At the r2SCAN+rVV10//rev-vdW-DF2 level, the reaction BH2F* → BHF* + H* on Ru(0001) (remark: the same calculation in rev-vdW-DF2 missed its lab check; a bond is so stretched that an adsorbate may be little more than its pieces; a reactant or product has no intact minimum) shows an E<sub>a</sub> from the adsorbed reactant of 0.10 eV.

At the r2SCAN+rVV10//rev-vdW-DF2 level, *HCHO → *CH<sub>2</sub> + *O on the Al/Ir-terminated IrAl(110) facet (remark: the same calculation in rev-vdW-DF2 missed its lab check) shows an E<sub>a</sub> from the adsorbed reactant of 0.48 eV and a transition-state energy referenced to the vapour-phase reactant of -1.10 eV.

At the rev-vdW-DF2 level, the reaction Mo(C2H5)F4* → MoF4* + C2H5* on Mo(110) (remark: this method missed its lab check; DFT didn't follow the whole path) shows an E<sub>a</sub> from the adsorbed reactant of 0.22 eV.

At the rev-vdW-DF2 level, the reaction CH3CH* → CH3* + CH* on Si-terminated C54-TiSi2(111) (remark: this method missed its lab check) shows an E<sub>a</sub> from the adsorbed reactant of 1.73 eV.

According to RPBE//rev-vdW-DF2, the surface reaction Al(N(CH<sub>3</sub>)<sub>3</sub>)(ads) → Al(ads) + N(CH<sub>3</sub>)<sub>3</sub>(ads) on Al<sub>3</sub>Ta(110) with Al termination has an E<sub>a</sub> from the adsorbed reactant of 0.18 eV.

According to rev-vdW-DF2, the reaction [CH3][N]1[SiH]2[N]([CH3])[C]12[CH3]* → cyclo[C(CH3)N(CH3)SiHN(CH3)]* on Ir(111) (remark: this method missed its lab check; a pose with a barely broken bond is lower; it probably has a faster way to split; further bonds break past the saddle) has an E<sub>a</sub> from the adsorbed reactant of 0.34 eV.

At the optB88-vdW//rev-vdW-DF2 level, the reaction CHCCHCHC* → CHCCH* + CHC* on Cu(111) (remark: the same calculation in rev-vdW-DF2 missed its lab check) shows an E<sub>a</sub> from the adsorbed reactant of 1.69 eV.

At the r2SCAN+rVV10//rev-vdW-DF2 level, Nb(CH<sub>3</sub>)<sub>2</sub>Cl<sub>2</sub>* → Nb(CH<sub>3</sub>)Cl<sub>2</sub>* + CH<sub>3</sub>* on Si-terminated NbSi<sub>2</sub>(10-12) (remark: the same calculation in rev-vdW-DF2 missed its lab check; the surface itself rearranges; only an estimate, as no saddle converged) shows an E<sub>a</sub> from the adsorbed reactant of 0.02 eV.